Q: What does GFN1-xTB (tight binding) give for ordered Al0.75Ga0.25P in No. 6?
A: The volume is 21.7 Å³ per atom.

Q: What does vdW-DF-C09 give for an ultrathin sheet of Cu2Bi2Al2S3Cl8 in No. 176 (1 layer)?
A: The ionization potential is 6.38 eV.

Task: estimate the DFT-LDA result for B at the C position in otavite (cadmium carbonate) (12.5% B) (remark: doubtful).
Answer: net spin moment of the cell 0.943 μB

Task: estimate the PBE+D3(BJ) result for ordered MoS0.75Se0.75Te0.5 in No. 156.
Answer: calculated widest gap near the Fermi level 0.259 eV and calculated gap between filled and empty levels 0.259 eV

Q: What does HSEsol give for an ultrathin sheet of indium gallium aluminum telluride (InGa2Al3Te6)?
A: The calculated widest gap near the Fermi level is 2.401 eV and the calculated gap between filled and empty levels is 2.401 eV.

Q: What does PBE+D3 give for the (0001) surface of β-Ge3N4 in P63/m (4.7 Å film) (remark: doubtful: it includes the strain energy of another functional's geometry)?
A: The surface energy is 2.12 J/m².

Task: estimate the GGA-PBE result for a neutral missing Li atom in wurtzite lithium iodide (under -1.2% of biaxial strain in the (0001) plane, 36-atom cell).
Answer: net spin moment of the cell 1 μB and largest spin moment on one atom 0.098 μB

Task: estimate the GGA-PBEsol result for a neutral missing Si atom (site 2 of 2) in ordered Ge0.25Si0.75O2 in No. 5 (24-atom cell).
Answer: mean outward shift of the defect site's first shell of neighbours -0.240 Å and largest shift of a host atom 0.944 Å

Q: What does r²SCAN give for the (110) surface of Mg-Zn-Pd compound Mg2ZnPd in No. 225 (11.4 Å film)?
A: The density of states within about 0.2 eV of the Fermi level is 0.373 states/eV per atom.

Task: estimate the GGA-PBE result for the (0001) surface of alpha-titanium(III) oxide (7.0 Å film).
Answer: mean distance to the nearest neighbour 1.928 Å, distance between the film's outermost nuclei 5.645 Å and shortest distance between two atoms 1.833 Å

Task: estimate the DFT-LDA result for ordered Ta0.5Nb0.5As0.5P0.5 in No. 44.
Answer: density of states within about 0.4 eV of the Fermi level 0.232 states/eV per atom

Task: estimate the HSE06@PBE result for BTaO4 in I41/amd.
Answer: calculated smallest direct gap 5.675 eV

Q: What does revPBE+D3(BJ) give for L12 Mg3Sn?
A: The density of states within about 0.2 eV of the Fermi level is 0.348 states/eV per atom and the mean Fermi velocity is 11.26 10⁵ m/s.

Q: What does GGA-PBE give for ordered Cs0.8Rb0.2F in No. 12?
A: The formation energy is -2.67 eV per atom.

Q: What does DFT-LDA give for the (100) surface of Fe-Co-Pd compound FeCo2Pd2 in No. 12 (10.9 Å film)?
A: The work function is 4.97 eV.

Q: What does GW (G₀W₀@PBEsol) give for hafnium germanate (HfGeO4) in No. 7?
A: The calculated band gap is 5.19 eV.

Q: What does DFT-LDA give for the (100) surface of Ge5Si in No. 44 (4.0 Å film, hydrogen-capped)?
A: The calculated band gap is 2.15 eV.

Task: estimate the DFT-LDA result for ordered InAs0.5P0.5 in No. 115.
Answer: highest zone-centre vibration of the computed cell 312.3 cm⁻¹ and energy of mixing from InAs and InP in the F-43m structure 5.977 meV/atom

Task: estimate the rVV10 result for ordered SnPtS1.5Se2.5 in No. 6.
Answer: volume 23.6 Å³ per atom

Q: What does GGA-PBE give for a neutral Ge vacancy (next to 4 Sn) in SnGe in P21/m (24-atom cell)?
A: The mean outward shift of the defect site's first shell of neighbours is -0.429 Å and the largest shift of a host atom is 1.064 Å.

Q: What does GGA-PBEsol give for a (0001)-cut slab of cobalt (Co) (about 10 Å thick, with Cu for the outermost Co)?
A: The mean distance to the nearest neighbour is 2.442 Å, the height between the outermost atoms is 8.145 Å and the distance from a replaced site to the nearest atom of the rest of the film is 2.524 Å.

Task: estimate the PET-MAD-S 1.6 (machine-learned potential) result for titanium tantalum carbide (TiTaC2) in No. 123.
Answer: volume 10.7 Å³ per atom

Task: estimate the PET-OMat-S (machine-learned potential) result for Pb at the Al position in scandium aluminum nitride (Sc2AlN3) in No. 36 (1 in 6).
Answer: substitution energy 5.77 eV

Task: estimate the PBE+D4 result for a (100)-cut slab of Sr-Al compound SrAl4 (about 9 Å thick) (remark: doubtful).
Answer: density of states within about 0.2 eV of the Fermi level 0.406 states/eV per atom